Calculated properties

## a-Si$_3$N$_4$ surface bearing 4.3 NH$_2$ groups and 4.3 NH groups per nm², reaction N-H* + Ir(MeCp)(chd) → N-Ir(MeCp)(chd·H)* (Ir(MeCp)(chd) = (1,3-cyclohexadiene)(methylcyclopentadienyl)iridium), 1.16 nm² cell
r2SCAN+rVV10 results
remark: this method missed its lab check on barriers; its edge-sharing tetrahedra may be unusually reactive; one patch of a glass that a learned potential made; the saddle may be that of another motion; the slab has a lower form
activation barrier (from the adsorbed state): 2.13 eV
transition-state energy (relative to the separated reactants): 1.19 eV

## clean W(110) surface, reaction Ta(NtBu)(NMe2)3 → Ta(NtBu)(NMe2)2* + NMe2* (Ta(NtBu)(NMe2)3 = (tert-butylimido)tris(dimethylamido)tantalum) at a full inhibitor layer of aniline (bound by aniline → C6H6N* + ½ H2; 2.7 per nm²), less one molecule per cell,, 1.48 nm² cell
optB88-vdW//r2SCAN+rVV10 results
remark: not checked against measurements; its electronic state is in doubt
activation barrier (from the adsorbed state): 1.13 eV

## bare TiN(100) slab, reaction Mo(cht)(CO)3 → Mo(cht)(CO)2* + CO* (Mo(cht)(CO)3 = tricarbonyl(cycloheptatriene)molybdenum) at a full inhibitor layer of pyridine (bound by pyridine → C5H4N* + ½ H2; 4.5 per nm²), 1.78 nm² cell
rev-vdW-DF2//r2SCAN+rVV10 results
remark: not checked against measurements; from a constrained structure, not a true saddle; its electronic state is in doubt
activation barrier (from the adsorbed state): 7.06 eV

## Si(100)-(2×1), with one H on each dimer atom, carrying the product of Si-H* + Ru(dmpd)2 → Si-Ru(dmpd)* + Hdmpd (with further changes of bonds), reaction RuH(dmpd)* + H2 → RuH2* + Hdmpd, 1.18 nm² cell
r2SCAN+rVV10 results
remark: not checked against measurements; a higher saddle may lie on the way; includes a rearrangement of the surface; other bonds change too; the precursor's own reaction is doubtful
activation barrier (from the adsorbed state): 1.07 eV

## Cu(100)-c(2×2)-Cl (fourfold hollow sites), reaction MoO2Cl2 → MoOCl2* + O*, 1.01 nm² cell
RPBE//r2SCAN+rVV10 results
remark: r2SCAN+rVV10 missed its lab check on barriers
activation barrier (from the adsorbed state): 2.78 eV
transition-state energy (relative to the separated reactants): 3.08 eV

## a-Al$_2$O$_3$ with a surface OH coverage of 7.2 per nm², reaction C6H12BO3* + H* → C6H13BO3 at a full inhibitor layer of pinacolborane (bound by HBpin + H* → BC6H12O2* + H2; 2.7 per nm²), 1.11 nm² cell
r2SCAN+rVV10 results
remark: this method missed its lab check on layers' densities and losses; one patch of a glass that a learned potential made; the slab has a lower form
activation barrier: 0.71 eV
reaction energy (to the adsorbed products): 0.58 eV
reaction energy (to the separated products): 1.52 eV
desorption energy of the gaseous product: 0.94 eV

## α-cristobalite SiO$_2$(101) surface with 4.9 Cl atoms per nm², reaction MoOCl4 → MoOCl3* + Cl* (opening one of the surface's Si-O bonds), 1.63 nm² cell
r2SCAN+rVV10 results
remark: this method missed its lab check on barriers; a lower path may exist
activation barrier (from the adsorbed state): 3.46 eV
transition-state energy (relative to the separated reactants): 2.97 eV

## aminated monoclinic HfO$_2$(001) with 3.8 × 10¹⁴ cm⁻² bridging NH$_2$ and 3.8 × 10¹⁴ cm⁻² bridging OH, reaction C4H9S* + H* → BuSH at a full inhibitor layer of butanethiol (bound by BuSH + NH2* → C4H9S* + NH3; 3.8 per nm²), 1.06 nm² cell
ωB97M-V//r2SCAN+rVV10 results
remark: r2SCAN+rVV10 missed its lab check on layers' densities and losses; a lower path may exist; the slab has a lower form
activation barrier: 1.28 eV

## clean Ru(0001) surface, reaction [C4H6O2]H* + RuO4 → [C4H6O2]ORuO2(OH)* at a full inhibitor layer of butanoic acid (bound by nPrCOOH → C4H7O2* + ½ H2; 6.3 per nm²), 1.57 nm² cell
rev-vdW-DF2//r2SCAN+rVV10 results
remark: not checked against measurements; an unconfirmed saddle; the adsorbed precursor is ionized, so this holds only at about one per cell
activation barrier (from the adsorbed state): 1.35 eV